{"formula": "oxygen vacancy with incorporated fluorine near the interface between amorphous Al2O3 and the amorphous In3GaZn2O8 beneath it", "case": "2.6 Å into the amorphous In3GaZn2O8 from interface 1", "xc": "r2SCAN meta-GGA", "remark": "one site in one model; shallow levels aren't counted", "stable charge across the gap of amorphous In3GaZn2O8 [e]": 1}